{"formula": "Al₄PAsSb₂", "sg": "P1, no. 1", "case": "neutral Sb vacancy defect (Vac_Sb) (site 2 of 2), 32-atom cell", "xc": "DFT-r2SCAN", "remark": "doubtful: the moment doesn't fit the electron count, so bands are partly filled on this k-mesh", "total spin moment per cell [μB]": 0.666, "maximum local spin moment [μB]": 0.053}
{"formula": "PdP₂ (palladium diphosphide)", "sg": "C2/c, no. 15", "case": "Si substituting for P (Si_P), 12.5% Si", "xc": "DFT-PBEsol", "a-axis lattice constant [Å]": 6.798, "b lattice parameter [Å]": 5.873, "c-axis lattice parameter [Å]": 5.913, "⟨d⟩ from the doped site to its 4 NNs [Å]": 2.301, "volume change per atom [%]": 0.155}
{"formula": "SnPbSe₂", "sg": "P4/mmm, no. 123", "xc": "DFT-PBEsol", "ρ_calc [g/cm^3]": 7.331, "mean NN distance [Å]": 3.014, "Pb–neighbour distance averaged over the 6 closest atoms [Å]": 3.015, "Sn–neighbour distance averaged over the 6 closest atoms [Å]": 3.015}
{"formula": "LaAu₃", "case": "(0001)-oriented film, about 7 Å thick", "xc": "DFT-PBEsol", "work function [eV]": 3.77}
{"formula": "(101̄0)-oriented ZrTaN₂ surface", "sg": "P3̄m1, no. 164", "case": "10.4 Å film", "xc": "DFT-PBEsol", "work function [eV]": 4.06}
{"formula": "GeSiCSn", "sg": "P63mc", "case": "In substituting for Ge, 1 in 8", "xc": "DFT-PBEsol", "mean density of states in a window of roughly ±0.4 eV centred on E_F [states/eV per atom]": 0.136}
{"formula": "AgCuAl", "case": "(100) film, about 8 Å thick, with Pt for the outermost Ag", "xc": "DFT-r2SCAN", "remark": "doubtful", "mean density of states in a window of roughly ±0.2 eV centred on E_F [states/eV per atom]": 0.309}
{"formula": "NbNiSi", "sg": "F-43m", "case": "(110) surface, 8.0 Å film", "xc": "DFT-PBE", "mean NN distance [Å]": 2.395, "vertical distance between the film's topmost and bottommost nuclei [Å]": 6.197, "minimum atomic pair distance r_min [Å]": 2.330}